Computed values

| compound | space group | system | method | lowest zone-center optical phonon frequency (negative if imaginary) [cm-1] |
|---|---|---|---|---|
| rhombohedral Li2HfCl6 | R-3 | -2% axial strain in the [11-20] direction | rVV10 | 83.04 |
| rhombohedral AgIn2BiI6 | R3 | - | r²SCAN | 30.11 |